First-principles data

We ran PBEsol+D3 on Li1 O6 Sb1 Sr3 [R3̄c] (remark: doubtful: it includes the strain energy of another functional's geometry) and found that its formation enthalpy is -2.62 eV/atom.
We ran r2SCAN+D3(BJ) on neutral B_{As} (site 4 of 5) in As5 B2 Ga3 [Cm] (30-atom cell, chemical potentials of the pure elements) (remark: doubtful: it includes the strain energy of another functional's geometry) and found that its E_form is 3.53 eV.
When neutral V_{Li} (next to 4 Li, 3 Mg and 3 Si) in Ca1 Li4 Mg1 Si2 [R3m] (32 atoms/cell) is calculated with r²SCAN, the DOS near EF (about ±0.4 eV) is 0.166 states/eV per atom.
We ran r²SCAN on Ge1 Si1 [C2/m] and found that its calculated Eg (direct) is 1.034 eV.